Calculated properties

PW6B95-D3(BJ)//ωB97X-D3(BJ) predicts that gas-phase silyl group transfer between SiH2I2 and SiHCl3 producing SiHI2SiCl3 and H2 (remark: not checked against measurements) has an enthalpy of reaction at 298 K of -1.0 kJ/mol.
ωB97M-V/SMD//B3LYP-D4 predicts that the aqueous wet-etch step in which two HF together break the Mo-O bond of the MoO3 model MoO2(OH)-OMoO2OH (3 more waters included explicitly, 1 mol dm⁻³ etchant with its components already associated, metal first takes up the new ligand) (remark: this method missed its lab check; a lower path may exist; the metal has fewer neighbors than in many solids, so may react far more easily than its film; the metal may hold too few waters; ωB97M-V's barriers on metals are below measured ones; forms with a further bridge, which can be much lower, were left out) has an overall free-energy barrier ΔG‡ (25 °C, largest climb from the reactants or any earlier minimum) of 21.6 kJ/mol and a log10 of the reaction rate per bond in 1/s from the Eyring equation at 25 °C with the preassociated etchant complex at 1 M of 9.0.
HSE06 predicts that a defect pair of Ge substituting for Al and a N-site vacancy (Ge_Al–V_N) in 2H-aluminum nitride (charge -3, spin 1/2, about Cs symmetry, nucleus: Al with 3 N at 1.90 to 1.93 Å and 1 Ge at 2.34 Å, 2.34 Å from the atom with the most spin, mean of 2 alike) (remark: the isotropic part lacks core polarization) has a ²⁷Al isotropic hyperfine coupling constant of 102 MHz and a b(²⁷Al) = (A_∥ − A_iso)/2 of 9.59 MHz.
HSE06 gives a Si vacancy with added H near the interface of SiO2 on Si0.75Ge0.25(001) strained to Si (depth in Si0.75Ge0.25 = 3.5 Å, relative to interface 1) (remark: one site in one model; the defect moves or rebonds away from this site) a net spin magnetic moment in charge state +1 of 0.00 μ_B, a minimum bond length at the H atom (H–Si bond), charge state +1 of 1.524 Å and an IAO charge on the hydrogen atom (q = +1) of -0.10 e.
HSE06 ΔSCF on r2SCAN geometries gives an In atom (with a share of the trapped electrons; neighbours O at 2.12, 2.19 and 2.23 Å; nearest metal Zn at 2.57 Å; 3.89 Å from the defect) at an O vacancy holding one H (charge -1; as H on metal; the missing O was bonded to 1 In and 3 Zn; nearest metals Zn at 1.7 Å, Zn at 1.9 Å, Zn at 2.0 Å, In at 2.4 Å and Zn at 3.6 Å) in amorphous mixed oxide of indium, gallium and zinc in the atomic proportions 1:1:4 (remark: not checked against measurements; a learned potential made the glass; it may ionize in a larger cell; metals trap two of the electrons, and in HSE06 such forms are almost never as stable as charge +1; includes a lasting rearrangement of the glass; without the cell's charged background, about 0.2 eV higher per unit of positive charge) an In 3d BE shift vs. mean In BE of the defect-free film of -0.56 eV.
PBEsol ΔSCF on r2SCAN+rVV10 geometries gives an O atom (bonded to Ru; one of 2 alike) of intact adsorbed RuO4 on Si0.5Ge0.5(100)-(2×1), with one Cl on each dimer atom (coverage 0.82 per nm²) (remark: not checked against measurements; one random arrangement of the alloy; at best metastable, as a reacted form is lower; a bond of the surface opens; less sure, as electrons probably drifted into a level that the hole pulls down) an O 1s core-level shift (CLS) from the line of O bound to Ru in gas-phase RuO4 of -3.36 eV.
r2SCAN on r2SCAN+rVV10 geometries predicts that intact adsorbed TiBr4 on α-cristobalite SiO2(101) with 2.4 OSiMe3 and 2.4 OH per nm² (coverage 0.61 per nm²) (remark: one of several forms of this termination) has a ΔVL on adsorption with respect to the adsorbate-free substrate of 0.46 eV.
LDA predicts that a PtSSe (S-Pt-Se from the bottom) on ZrS2 bilayer in AbC BcA stacking (stacking listed bottom to top, anions in uppercase, layers strained to a common in-plane lattice constant) (remark: not checked against measurements) has a total energy referenced to the AbC AbC stacking order of 52.05 meV per unit cell, a perpendicular distance between facing atomic planes of neighbouring layers of 2.864 Å, a potential step (top vacuum minus bottom vacuum) of 697.9 mV, an in-plane rigid-layer mode frequency of 12.9 cm^-1 and an interlayer breathing mode of rigid layers of 34.8 cm^-1.
r2SCAN+rVV10 gives an isolated Cr atom on bare Si(100) with tilted surface dimers in p(2×2) order (remark: probably depends on the cell's size) a d_TS(ad–Si), shortest, lowest-barrier hop of 2.54 Å, a height above the topmost atom of the clean surface at the saddle point of the lowest-barrier hop of 0.54 Å, a Bader charge at the transition state of the lowest-barrier hop of 0.71 e and an absolute Hirshfeld spin moment of the adatom at the saddle point of the easiest hop of 4.35 μ_B.
HSE06 predicts that a defect pair of F substituting for O and Y substituting for Hf (F_O–Y_Hf) in orthorhombic hafnium oxide (Pca21, orthorhombic) (lowest-energy configuration for each charge state) (remark: not checked against measurements) has a (+/0) donor level above the valence band of 0.44 eV, a pressure coefficient of the (+1/0) charge transition level with respect to the valence band edge of -5 meV/GPa and a pressure coefficient of E_C − ε(+1/0) of 14 meV/GPa.
binary-encounter-Bethe (BEB) theory on Hartree-Fock orbitals with an ωB97M-V threshold gives gaseous MnCp(CO)(CNMe) (name: carbonyl(cyclopentadienyl)(methyl isocyanide)manganese) (remark: not checked against measurements; a ground state's spin is unsure) a Maxwellian electron-impact ionization rate coefficient at T_e = 2 eV of 1.6e-15 m³/s, a Maxwellian electron-impact ionization rate coefficient at T_e = 3 eV of 7.6e-15 m³/s, a Maxwellian electron-impact ionization rate coefficient at T_e = 5 eV of 3.5e-14 m³/s and a Maxwellian electron-impact ionization rate coefficient at T_e = 10 eV of 1.6e-13 m³/s.
r2SCAN+rVV10 gives F in an interstitial position (F_i) in rhombohedral Bi3SbTe6 (R-3m, rhombohedral) (ordered alloy) a shortest F–Bi bond length, q = +1 of 2.24 Å.
r2SCAN predicts that an In atom (bonded to 5 O; 3.89 Å from the defect) at an O vacancy (charge 0; the missing O was bonded to 2 Ga and 1 Zn; nearest metals Ga at 1.3 Å, Ga at 1.5 Å, Zn at 3.1 Å, Ga at 3.9 Å and In at 3.9 Å) in underdense amorphous InGaZnO4 of density 5.24 g/cm³ (remark: not checked against measurements; a learned potential made the glass; with the core hole its sign may differ) has an initial-state indium 1s core-electron binding energy minus its mean value in the film without defects of -0.41 eV and an In 1s binding energy shift in the initial-state approximation, relative to the same atom without the defect of -0.06 eV.
r2SCAN with HSE06 band edges predicts that La on Si's site in Si2CN4 (Aea2) (with the pure elements as reservoirs) (remark: not converged with the cell's size; not checked against measurements) has a ΔH_f (E_F = E_VBM + E_g/2) of 0.21 eV and a favoured charge state with the Fermi energy at the middle of the band gap of -1 e.
ωB97M-V/C-PCM//B3LYP-D4 predicts that aqueous-phase scission of the germanium–silicon bond in Ge(SiH3)(OH)2-SiH3 (a molecular model for SiGe) by HF (6 extra explicit H2O, [etchant] = 1 M, associative pathway) (remark: this method missed its lab check; the change with temperature is unreliable; ωB97M-V's barriers for Ge and SiGe are far above those from measured etch rates) has a log10 of the pseudo-first-order Eyring rate constant per bond in s⁻¹ at 80 °C and 1 mol/L etchant of -10.8.
HSE06 on r2SCAN geometries gives an O atom (bonded to 1 In and 3 Zn; to 2 In and 3 Zn without the defect; 2.86 Å from the defect) at an O vacancy holding one H (charge -1; as H on metal; the missing O was bonded to 4 Zn; nearest metals Zn at 1.7 Å, Zn at 1.8 Å, Zn at 1.9 Å, Zn at 2.1 Å and Zn at 3.2 Å) in non-crystalline In-Zn oxide of metal composition In:Zn = 1:5 (remark: such values missed their lab check; a learned potential made the glass; it may ionize in a larger cell; metals trap two of the electrons, and in HSE06 such forms are almost never as stable as charge +1) a ¹⁷O quadrupole coupling constant (C_Q) of -2.12 MHz.
r2SCAN+rVV10 with HSE06 band edges gives Pd substituting for Sb (Pd_Sb) in alpha-antimony telluride (under the most favourable growth conditions for the dopant, Δμ_Pd = -0.87 eV and Δμ_Sb = -0.2 eV relative to the elemental phases) (remark: an unsure finite-size correction; not checked against measurements) a formation energy E_f of the defect with charge -1 for a Fermi level at the top of the valence band of 1.01 eV and a ΔH_f (E_F = E_VBM + E_g/2) of 0.80 eV.
PBEsol gives cubic platinum dialuminide (Fm-3m, cubic) (C1 fluorite lattice, compression ∥ [111], all other σ_ij = 0) (remark: past the first instability in r2SCAN) a true stress in compression at 20% strain of 24.5 GPa and a true stress in compression at 22% strain of 26.1 GPa.
transition-state theory on PBEsol predicts that an isolated Co adatom at the B-type step (triangular microfacet) on Ru(0001) (remark: the same calculation in r2SCAN+rVV10 missed its lab check on barriers) has a Γ_hop per path for step descent at 25 °C of 38 s⁻¹, a Γ_hop per path for step descent at 100 °C of 5700 s⁻¹, a Γ_hop per path for step descent at 250 °C of 1.7e+06 s⁻¹ and a Γ_hop per path for step descent at 400 °C of 4.1e+07 s⁻¹.
transition-state theory on HSE06-D3(BJ)//r2SCAN+rVV10 with a ωB97M-V cluster correction predicts that the reaction N-SiHCl2* + NH2 → N-SiCl2* + NH3 (hydrogen abstraction by a radical; following N-H* + SiHCl3 → N-SiHCl2* + HCl; the grafted Si is bonded to one NH of the surface) on β-Si3N4(0001) with NH2 at 6.0 × 10¹⁴ cm⁻² and NH at 6.0 × 10¹⁴ cm⁻² (simulation box cross-sectional area: 1.50 nm2) (remark: not checked against measurements) has a log10 of the rate constant (s⁻¹) for reaction from the adsorbed state at 300 °C of 9.7 and a log10 of the rate constant (s⁻¹) for reaction from the adsorbed state at 400 °C of 10.0.
HSE06 on r2SCAN geometries gives a Zn atom (neighbours O at 1.90, 2.02 and 2.27 Å; H at 1.62 Å; nearest metal Ga at 2.82 Å; 1.62 Å from the defect) at an O vacancy with one H 2.4 Å away (charge 0; as H on metal; the missing O was bonded to 1 Ga and 2 Zn; the metals nearest to the vacant site are Zn at 1.6 Å, Ga at 1.8 Å, Ga at 2.7 Å, Zn at 2.9 Å and Zn at 3.4 Å) in amorphous mixed oxide of indium, gallium and zinc in the atomic proportions 1:3:6 (remark: not checked against measurements; a learned potential made the glass; the isotropic part lacks core polarization; this form is never the stable one in HSE06) a ⁶⁷Zn isotropic hf coupling of 16.1 MHz, a ⁶⁷Zn HFC tensor principal value of least magnitude of 15.1 MHz, a zinc-67 principal hyperfine parameter A of intermediate magnitude of 15.5 MHz and a zinc-67 principal hyperfine parameter A of largest magnitude of 17.7 MHz.
HISS gives the As_Ga defect near the HfO2-on-GaAs(110) interface (d = 7.1 Å from interface 2 into GaAs, bottom (110) face of GaAs facing HfO2, 4-fold As coordination) (remark: one site in one model; shallow levels aren't counted) a preferred charge state in the p-type limit (Fermi level at the GaAs VBM) of 2 e and a charge state with the lowest formation energy for E_F at the CBM of GaAs of 0.00 e.
transition-state theory on ωB97M-V//r2SCAN+rVV10 gives the ligand transfer F* + BCl3 → Cl* + BFCl2, which hands Cl to the added Al atom (originally bonded to 5 F; already with 1 Cl in place of as many F) on α-AlF3(01-12) with one added AlF3 unit (1.92 nm² cell) (remark: r2SCAN+rVV10 missed its lab check on barriers; a higher saddle may lie on the way; the barrier may be largely the molecule's release from another site; the saddle may be that of another motion) a log10 of the reaction rate per free site (s⁻¹) from the gas at 1 Torr and 250 °C of -1.4, a log10 of the reaction rate per free site (s⁻¹) from the gas at 1 Torr and 350 °C of -0.8, a log10 of the rate constant (s⁻¹) from the adsorbed state at 150 °C of -2.1, a log10 of the rate constant (s⁻¹) from the adsorbed state at 250 °C of 1.0 and a log10 of the rate constant (s⁻¹) from the adsorbed state at 350 °C of 3.1.
r2SCAN gives the Σ3 symmetric tilt grain boundary with (111) boundary plane and [1-10] tilt axis in CsCl-type RhAl (0 K tensile test along the boundary normal without Poisson contraction, 28-site bicrystal, smallest width 4.2 Å, boundary separation 12 Å, cutoff energy 450 eV, strain referenced to the pristine bicrystal length, tensile positive) a tensile stress at 0% strain of 0.0 GPa, a tensile stress at 3% strain of 8.4 GPa, a tensile stress at 6% strain of 14.6 GPa, a tensile stress at 9% strain of 19.1 GPa, a tensile stress at 10.5% strain of 20.9 GPa and a tensile stress at 11.25% strain of 16.9 GPa.